When the Zn-Cl pair (Zn on Cu's site and Cl on Cu's site) in Cu [Fm-3m] (108-site supercell, 5.13 Å apart, on lattice sites 5.05 Å apart, sharing 1 host neighbour) is calculated with r²SCAN, the change in the relaxation volume on pairing is -0.1 Å³, the largest displacement of a host atom is 0.09 Å, the Bader charge of Zn is 0.29 e, the shortest Zn-Cu distance is 2.49 Å, the displacement of Zn off the lattice site is 0.03 Å and the Bader charge of Cl is -0.61 e.

When the complex of two copper atoms replacing two ruthenium atoms in cubic RuAl (ruthenium aluminide) [Pm-3m, No. 221] (isostructural with CsCl, 108 sites per supercell, pair at 4.21 Å with a nominal site separation of 4.22 Å, coordination shells sharing 4 host atoms) is calculated with r²SCAN, the change in the relaxation volume on pairing is -0.2 Å³, the largest displacement of a host atom is 0.10 Å, the Bader charge of Cu is -0.73 e, the shortest Cu-Al distance is 2.63 Å and the displacement of Cu off the lattice site is 0.00 Å.

We ran r²SCAN on the N-O pair (interstitial N and interstitial O) in Co [Fm-3m] (108-site supercell, 2.54 Å apart, sharing 2 host neighbours, N beside 6 Co, O beside 6 Co) and found that its change in the relaxation volume on pairing is 0.2 Å³, its largest displacement of a host atom is 0.25 Å, its Bader charge of N is -1.22 e, its shortest N-Co distance is 1.86 Å, its Bader charge of O is -1.16 e and its shortest O-Co distance is 1.92 Å.

We ran r²SCAN on the Ti-Cl pair (Ti on Ru's site and Cl off-centre on a vacant Ru site) in Ru [P63/mmc] (96-site supercell, 3.50 Å apart, on lattice sites 3.79 Å apart, sharing 2 host neighbours, Cl beside 3 Ru) and found that its change in the relaxation volume on pairing is 0.0 Å³, its largest displacement of a host atom is 0.08 Å, its Bader charge of Ti is 1.42 e, its shortest Ti-Ru distance is 2.65 Å, its displacement of Ti off the lattice site is 0.02 Å and its Bader charge of Cl is -0.47 e.

We ran r²SCAN on the H-O pair (interstitial H and interstitial O) in Rh [Fm-3m] (108-site supercell, 4.12 Å apart, sharing no host neighbours, H beside 6 Rh, O beside 4 Rh) and found that its change in the relaxation volume on pairing is -0.1 Å³, its largest displacement of a host atom is 0.27 Å, its Bader charge of H is -0.08 e, its shortest H-Rh distance is 1.92 Å, its Bader charge of O is -0.85 e and its shortest O-Rh distance is 1.91 Å.

When the N-P pair (interstitial N and P on Mo's site) in Mo [Im-3m] (108-site supercell, 1.73 Å apart, sharing no host neighbours, N beside 5 Mo) is calculated with r²SCAN, the change in the relaxation volume on pairing is -2.4 Å³, the largest displacement of a host atom is 0.15 Å, the Bader charge of N is -1.74 e, the shortest N-Mo distance is 2.09 Å, the Bader charge of P is -0.09 e and the shortest P-Mo distance is 2.46 Å.